Computed values

At the r2SCAN level, a Ge dangling bond (backed by two Ge and one Si) near the interface of SiO2 on relaxed Si0.25Ge0.75(001) (0.5 Å into the Si0.25Ge0.75 from interface 2, total charge 0, reaction: Ge• + H2O → Ge-OH + H) (remark: one path at one site in one model; the released atom ends up bonded, not free; an end point may not be fully relaxed; more than one step, with one saddle converged; not checked against measurements) shows a transition-state energy relative to the isolated neutral dangling bond and gas-phase H₂O of 1.55 eV. According to HISS, a dangling bond of Si3≡Si• type near the Si(001)/SiO₂ interface (model 3) (0.8 Å into the Si from interface 2, total charge 0, reaction: Si• + H2O → Si-OH + H) (remark: one path at one site in one model; the bonds that change differ from those named; the released atom ends up bonded, not free; not checked against measurements) has a transition-state energy relative to the isolated neutral dangling bond and gas-phase H₂O of 1.18 eV. At the LC-ωPBE level, a threefold-coordinated Ge with two Si and one Ge neighbours and an unpaired dangling bond, near SiO₂ on relaxed Si₀.₇₅Ge₀.₂₅(001) (1.4 Å into the Si0.75Ge0.25 from interface 1, total charge 0, reaction: Ge• + H2O → Ge-OH + H) (remark: one path at one site in one model; the bonds that change differ from those named; the released atom ends up bonded, not free; more than one step, with one saddle converged; not checked against measurements) shows a transition-state energy relative to the isolated neutral dangling bond and gas-phase H₂O of 2.20 eV.